DFT results

ordered Lu2In2Al0.5Ga0.5N5 [Pm, monoclinic] | PET-MAD-S 1.6 (machine-learned potential) | atomic volume: 12 Å³/atom